At the GGA-PBEsol level, LuO8Ta2Y (P2) shows a lattice parameter a of 5.065 Å, a lattice parameter b of 5.379 Å and a lattice parameter c of 5.244 Å.